Y<sub>2</sub>ScAlO<sub>6</sub> (space group No. 187)
functional: WC
hole mass (harmonic mean over directions): 1.405 m_e

HgZn<sub>3</sub>Te<sub>2</sub>Se<sub>2</sub> (space group No. 8)
functional: DFT (PBEsol)
remark: doubtful: the gap is so narrow that the bands may be inverted
hole mass (harmonic mean over directions): 0.110 m_e